Simulation summary

Compound	Symmetry	Theory	Theoretical density [g/cm3]	Decomposition energy ΔEd (compound minus competing phases) [meV/atom]	Cohesive energy Ec [eV/atom]
Cr4As2O9	P321	r²SCAN+rVV10	4.70	13	5.20